Computed values

Calculations on Co at the Cu(111)/C-terminated 3C-SiC(-1-1-1) coincidence interface (one impurity atom per 0.72 nm², near-coincidence match of 13:9 surface cells, in-plane rotation 13.9°, misfit accommodated by straining SiC -1.4% and -1.4%) with RPBE (remark: the same calculation in r2SCAN missed its lab check; an idealized interface, with no sites tried inside the SiC) yield an effect of solute on work of separation, per solute atom, Rice-Wang (positive = cohesion-enhancing, negative = embrittling), Cu-side fracture surface carrying the solute of 0.20 eV. Calculations on tricarbonyl(trimethylenemethane)ruthenium adsorbed on a full inhibitor layer of acetylacetone (enol) (bound by Hacac + OH* → C5H7O2* + H2O; 2.0 per nm²) on amorphous TiO2 with 4.1 OH per nm² (1.46 nm² cell) with HSE06-D3(BJ)//r²SCAN+rVV10 (remark: not checked against measurements; one patch of a glass that a learned potential made) yield a ΔE_ads for the molecularly adsorbed state (negative = stable) of -0.93 eV. Calculations on interstitial Al (Al_i) in α-tellurium dioxide [P4_12_12] (at the chemical-potential limit giving the lowest formation energy, Δμ(Al) = -5.97 eV (elemental reference)) with r²SCAN with HSE06 band edges (remark: a lower state may be missing; not checked against measurements) yield a defect formation energy ΔHD,q (q = +3, EF = EV) of -3.09 eV, a defect formation energy ΔHD,q (q = +2, EF = EV) of -0.62 eV, a defect formation energy ΔHD,q (q = +1, EF = EV) of 1.42 eV and an E_form (EF at midgap) of 3.16 eV. With r²SCAN + spin-orbit coupling, we obtain for YAu2Si2 [I4/mmm] (r2SCAN-relaxed structure) a Fermi velocity averaged over the Fermi surface of 8.53 ×10⁵ m/s. Calculations on Mo on Hf's site in a stack of monoclinic HfO2(010) between Mo(110) electrodes (2.2 Å from the outermost electrode layer at interface 1, site with 1 Mo + 5 O nearest neighbours, areal density 9.4×10¹³ cm⁻²) with DFT (r2SCAN) (remark: one site in one model) yield a number of electrons donated to the metal gate by the defect, Bader partitioning of -1.02, a shortest bond length of the Mo atom, to O of 2.02 Å and a Q_Bader(Mo) of 0.80 e. With r²SCAN+rVV10, we obtain for (1,5-cyclooctadiene)dimethylplatinum adsorbed on α-cristobalite SiO2(101) with 4.9 single silanols per nm² (adsorbed as the whole molecule, 0.61 per square nanometre) a net atoms-in-molecules (Bader) charge on the adsorbate of 0.09 e and a ΔE_vac on adsorption of -0.65 eV. Calculations on the gas-phase dissociation MoCpCl2⁺ → MoCpCl⁺ + Cl with ωB97M-V//ωB97X-D3(BJ) (remark: not checked against measurements) yield a dissociation energy (T = 0 K) of 3.19 eV. With hybrid DFT (HSE06), we obtain for a Si dangling bond (backed by three Si, a centre of the Pb family) near the interface of interface model 2 of SiO2 on Si(001) (depth 1.1 Å in Si at interface 1, EF at the Si valence-band maximum, relative to isolated H2 molecules) (remark: one site in one model; not checked against measurements) a formation energy of the defect in charge state +1 relative to the same site passivated by hydrogen of 1.16 eV, a formation energy of the defect in charge state 0 relative to the same site passivated by hydrogen of 1.08 eV and a formation energy of the defect in charge state -1 relative to the same site passivated by hydrogen of 2.07 eV. Calculations on the aqueous equilibrium [Co(NH3)5(H2O)]³⁺ ⇌ [Co(NH3)5(OH)]²⁺ + H⁺ with r²SCAN-D4/SMD//B3LYP-D4 with 12 explicit outer waters (remark: the same calculation in ωB97M-V/SMD missed its lab check; the method's mean absolute error on like measurements is 2.6 log units) yield an acid ionization constant (pK_a) at 25 °C of 0.8. With PBEsol + Boltzmann transport with a constant relaxation time, we obtain for K3Au5In [Imma] (r2SCAN structure, axes a < c < b) (remark: the same calculation in r2SCAN missed its lab check on Hall coefficients for a constant mean free path) an ordinary RH at 295 K (H ∥ a, low-field limit, negative if electron-like) of -14.1 ×10⁻¹⁰ m³/C, a 295 K ordinary Hall coeff. (low field, B along b, − for electrons, + for holes) of -11.8 ×10⁻¹⁰ m³/C, an ordinary part of the weak-field Hall coefficient at 295 K for H//c (RH < 0 if electron-like) of -1.36 ×10⁻¹⁰ m³/C and a directional mean of the ordinary Hall coefficient for ωcτ ≪ 1 at 295 K (RH < 0 for electrons) of -9.07 ×10⁻¹⁰ m³/C. With LAK on r²SCAN geometries, we obtain for an In atom (bonded to 6 O; to 5 O without the defect; 3.77 Å from the defect) at an O vacancy holding one H (charge -1; as H on metal; the missing O was bonded to 2 In, 1 Ga and 1 Zn; nearest metals In at 1.6 Å, In at 2.0 Å, Zn at 2.2 Å, Ga at 3.3 Å and Ga at 3.4 Å) in amorphous InGaZnO4 (remark: such values missed their lab check, which had only other elements; a learned potential made the glass; metals trap two of the electrons, and in HSE06 such forms are almost never as stable as charge +1) a C_Q (e²qQ/h) of ¹¹⁵In of 272 MHz. With DFT (LDA), we obtain for the 8-formula-unit cell of α-PbO2-phase TiO2 containing 1 In and 1 V in place of Ti atoms (lowest in energy of the arrangements tried, cell shape and volume relaxed) (remark: the same calculation in r2SCAN+rVV10 missed its lab check; these methods wrongly put other TiO2 phases below rutile; the α-PbO2-type cell's phonons weren't tested) a relative energy (rutile = 0) of -56.9 meV per formula unit.